First-principles data

According to PBEsol, CdMg<sub>2</sub>SeTe<sub>2</sub> [C222] (same cell size and shape as CdMg<sub>2</sub>STe<sub>2</sub>) has a lowest zone-center optical phonon frequency (negative if imaginary) of -33.32 1/cm.
According to PBEsol, NbAuAg [Cmme] has a lowest zone-center optical phonon frequency (negative if imaginary) of 44.96 1/cm.